Calculated properties

formula & system & functional & remark & result \\
\hline
polar orthorhombic (Pca21) HfO2 with Mg on 3.12% of the cation sites and Mo on 3.12% of the cation sites & stress-free, one quasi-random Hf30MgMoO64 cell, single domain, axis 1 the long one and 3 along the polarization as counted from fluorite & PBEsol & not checked against measurements & stiffness matrix element C11 359 GPa; stiffness matrix element C22 382 GPa; stiffness matrix element C33 376 GPa; stiffness matrix element C23 124 GPa; stiffness matrix element C13 106 GPa; stiffness matrix element C12 138 GPa \\
Ga-doped polar orthorhombic Hf0.25Zr0.75O2 (Pca2₁) with Ga on 6.25% of cation sites and charge-compensating vacancies on 1.56% of O sites & 0 GPa, Zr23Hf7Ga2O63 quasirandom supercell, single configuration, single domain, 1-axis on the long axis, 3-axis on the polarization vector as defined from cubic fluorite & r2SCAN & not checked against measurements & stiffness matrix element C11 306 GPa; stiffness matrix element C22 382 GPa; stiffness matrix element C33 391 GPa; stiffness matrix element C23 130 GPa; stiffness matrix element C13 93 GPa; stiffness matrix element C12 119 GPa \\
La-doped ferroelectric HfO2 (Pca21, 12.5% cation substitution, 3.12% of O sites vacant for charge compensation) with dopants filling adjacent (001) cation planes one after another & zero external stress, Hf28La4O62 periodic cell, one domain, index 1 for the long axis and 3 for the polar axis, pointing along P relative to fluorite & r2SCAN & not checked against measurements; the polar phase is strongly distorted & stiffness matrix element C11 352 GPa; stiffness matrix element C22 390 GPa; stiffness matrix element C33 354 GPa; stiffness matrix element C23 128 GPa; stiffness matrix element C13 110 GPa; stiffness matrix element C12 139 GPa \\
wurtzite GaN co-doped with Sr (8.33% of cation sites) and Sn (8.33% of cation sites) & zero pressure, one Ga40Sr4Sn4N48 SQS, single-domain state & PBEsol & not checked against measurements & stiffness matrix element C11 278 GPa; stiffness matrix element C12 116 GPa; stiffness matrix element C13 95 GPa; stiffness matrix element C33 297 GPa; stiffness matrix element C44 74 GPa \\
polar orthorhombic HfO2 (Pca2₁) with N on 3.12% of anion sites, charge-compensated by vacancies on 1.56% of O sites & (001) film, biaxial misfit strain 0%, Hf32O61N2 computational cell, one domain, axis 1 longest, P defined relative to fluorite and pointing along axis 3 & LDA & not checked against measurements & stiffness matrix element C11 428 GPa; stiffness matrix element C22 414 GPa; stiffness matrix element C33 414 GPa; stiffness matrix element C23 144 GPa; stiffness matrix element C13 138 GPa; stiffness matrix element C12 173 GPa \\
polar o-phase HfO2 (Pca21, No. 29) with S at an anion-site fraction of 6.25% & zero external stress, Hf32O60S4 periodic cell, one domain, index 1 for the long axis and 3 for the polar axis, pointing along P relative to fluorite & PBEsol & not checked against measurements & stiffness matrix element C11 362 GPa; stiffness matrix element C22 337 GPa; stiffness matrix element C33 331 GPa; stiffness matrix element C23 126 GPa; stiffness matrix element C13 112 GPa; stiffness matrix element C12 170 GPa \\
polar orthorhombic (Pca21) HfO2 with Si on 6.25% of the cation sites and Ti on 6.25% of the cation sites & 0 GPa, Hf28Si2Ti2O64 quasirandom supercell, single configuration, single domain, 1-axis on the long axis, 3-axis on the polarization vector as defined from cubic fluorite & r2SCAN & not checked against measurements; the polar phase is strongly distorted & stiffness matrix element C11 200 GPa; stiffness matrix element C22 392 GPa; stiffness matrix element C33 343 GPa; stiffness matrix element C23 145 GPa; stiffness matrix element C13 31 GPa; stiffness matrix element C12 120 GPa \\
wurtzite Al0.67Sc0.33N co-doped with Ca (4.17% of cation sites) and Hf (4.17% of cation sites) & zero pressure, one Al28Sc16Hf2Ca2N48 SQS, single-domain state & r2SCAN+rVV10 & not checked against measurements & stiffness matrix element C11 285 GPa; stiffness matrix element C12 149 GPa; stiffness matrix element C13 134 GPa; stiffness matrix element C33 190 GPa; stiffness matrix element C44 97 GPa \\
polar orthorhombic (Pca21) ZrO2 with Y on 6.25% of the cation sites and H on 3.12% of the anion sites & stress-free, one quasi-random Zr30Y2O62H2 cell, single domain, axis 1 the long one and 3 along the polarization as counted from fluorite & LDA & not checked against measurements & stiffness matrix element C11 384 GPa; stiffness matrix element C22 383 GPa; stiffness matrix element C33 367 GPa; stiffness matrix element C23 132 GPa; stiffness matrix element C13 127 GPa; stiffness matrix element C12 161 GPa \\
wurtzite GaN with Mg on 12.5% of the cation sites and Sn on 12.5% of the cation sites & stress-free, one quasi-random Ga36Mg6Sn6N48 cell, single domain & LDA & not checked against measurements & stiffness matrix element C11 318 GPa; stiffness matrix element C12 128 GPa; stiffness matrix element C13 98 GPa; stiffness matrix element C33 332 GPa; stiffness matrix element C44 83 GPa \\
polar orthorhombic (Pca21) HfO2 with Al on 9.38% of the cation sites and V on 9.38% of the cation sites & 0 GPa, Hf26Al3V3O64 quasirandom supercell, single configuration, single domain, 1-axis on the long axis, 3-axis on the polarization vector as defined from cubic fluorite & r2SCAN+rVV10 & not checked against measurements & stiffness matrix element C11 211 GPa; stiffness matrix element C22 338 GPa; stiffness matrix element C33 367 GPa; stiffness matrix element C23 128 GPa; stiffness matrix element C13 66 GPa; stiffness matrix element C12 76 GPa \\
polar orthorhombic HfO2 (Pca2₁) with C on 3.12% of anion sites, charge-compensated by vacancies on 3.12% of O sites & zero external stress, Hf32C2O60 periodic cell, one domain, index 1 for the long axis and 3 for the polar axis, pointing along P relative to fluorite & r2SCAN & not checked against measurements & stiffness matrix element C11 386 GPa; stiffness matrix element C22 398 GPa; stiffness matrix element C33 400 GPa; stiffness matrix element C23 132 GPa; stiffness matrix element C13 115 GPa; stiffness matrix element C12 151 GPa \\
polar orthorhombic (Pca21) Hf0.5Zr0.5O2 with Ba on 6.25% of the cation sites and W on 6.25% of the cation sites & 0 GPa, Hf14Zr14Ba2W2O64 quasirandom supercell, single configuration, single domain, 1-axis on the long axis, 3-axis on the polarization vector as defined from cubic fluorite & r2SCAN & not checked against measurements & stiffness matrix element C11 206 GPa; stiffness matrix element C22 301 GPa; stiffness matrix element C33 329 GPa; stiffness matrix element C23 106 GPa; stiffness matrix element C13 65 GPa; stiffness matrix element C12 72 GPa \\
wurtzite ZnO with Ge on 2.08% of the cation sites and compensating vacancies on 2.08% of the cation sites & stress-free, one quasi-random Zn46GeO48 cell, single domain & r2SCAN & not checked against measurements & stiffness matrix element C11 195 GPa; stiffness matrix element C12 117 GPa; stiffness matrix element C13 103 GPa; stiffness matrix element C33 206 GPa; stiffness matrix element C44 37 GPa \\
wurtzite AlN with Sr on 25% of the cation sites and Sn on 25% of the cation sites & stress-free, one quasi-random Al24Sr12Sn12N48 cell, single domain & r2SCAN & not checked against measurements; the gap is narrow, which makes responses unsure & stiffness matrix element C11 185 GPa; stiffness matrix element C12 92 GPa; stiffness matrix element C13 79 GPa; stiffness matrix element C33 204 GPa; stiffness matrix element C44 57 GPa \\
polar orthorhombic (Pca21) Hf0.5Zr0.5O2 with La on 6.25% of the cation sites and W on 3.12% of the cation sites & stress-free, one quasi-random Zr15Hf14La2WO64 cell, single domain, axis 1 the long one and 3 along the polarization as counted from fluorite & LDA & not checked against measurements & stiffness matrix element C11 372 GPa; stiffness matrix element C22 387 GPa; stiffness matrix element C33 364 GPa; stiffness matrix element C23 137 GPa; stiffness matrix element C13 125 GPa; stiffness matrix element C12 157 GPa \\
Y–Si co-doped polar o-phase ZrO2 (Pca2_1) with Y on 12.5% and Si on 6.25% of cation sites, compensated by vacancies on 3.12% of O sites & 0 GPa, Zr26Y4Si2O62 quasirandom supercell, single configuration, single domain, 1-axis on the long axis, 3-axis on the polarization vector as defined from cubic fluorite & r2SCAN+rVV10 & not checked against measurements & stiffness matrix element C11 309 GPa; stiffness matrix element C22 359 GPa; stiffness matrix element C33 350 GPa; stiffness matrix element C23 120 GPa; stiffness matrix element C13 106 GPa; stiffness matrix element C12 126 GPa \\
polar orthorhombic (Pca21) Hf0.25Zr0.75O2 with Al on 6.25% of the cation sites and compensating vacancies on 1.56% of the O sites & stress-free, one quasi-random Zr23Hf7Al2O63 cell, single domain, axis 1 the long one and 3 along the polarization as counted from fluorite & HSE06 & not checked against measurements & stiffness matrix element C11 296 GPa; stiffness matrix element C22 395 GPa; stiffness matrix element C33 402 GPa; stiffness matrix element C23 133 GPa; stiffness matrix element C13 86 GPa; stiffness matrix element C12 117 GPa \\
polar orthorhombic (Pca21) HfO2 with Ca on 3.12% of the cation sites and W on 3.12% of the cation sites & stress-free, one quasi-random Hf30CaWO64 cell, single domain, axis 1 the long one and 3 along the polarization as counted from fluorite & r2SCAN+rVV10 & not checked against measurements & stiffness matrix element C11 380 GPa; stiffness matrix element C22 402 GPa; stiffness matrix element C33 390 GPa; stiffness matrix element C23 130 GPa; stiffness matrix element C13 110 GPa; stiffness matrix element C12 146 GPa \\